First-principles data

1. InGaZnO4 (amorphous), Zn atom (with a share of the trapped electrons; neighbours O at 2.00, 2.11 and 2.12 Å; nearest metal Zn at 2.53 Å; 1.54 Å from the defect) at an O vacancy holding one H (charge -1; as H on metal; the missing O was bonded to 3 In and 1 Zn; nearest metals Zn at 1.5 Å, Zn at 1.7 Å, Zn at 1.8 Å, Zn at 2.4 Å and Zn at 3.2 Å): LAK on r2SCAN geometries (remark: such values missed their lab check; a learned potential made the glass; metals trap two of the electrons, and in HSE06 such forms are almost never as stable as charge +1; includes a lasting rearrangement of the glass) ⁶⁷Zn quadrupolar coupling constant C_Q -14.7 MHz, η (EFG) 0.54